First-principles data

amorphous SiO$_{2}$ slab bearing 4.1 OH per square nanometer of surface, band of the antisymmetric C-H stretch of CH2 bonded to C and N (one mode per cell) at the reacting site after the step O-H* + (O)2Hf(NEtMe)2* → (O)3Hf(NEtMe)* + HNEtMe (earlier: Hf(NEtMe)4 binds at O-H and loses NEtMe as HNEtMe, then the grafted group loses NEtMe as HNEtMe to another O-H), simulation cell of 1.5 nm²
functional: rev-vdW-DF2
remark: one small patch, and a learned potential made the glass; the product may have lower forms
mean length of the bonds involved in the stretch: 1.106 Å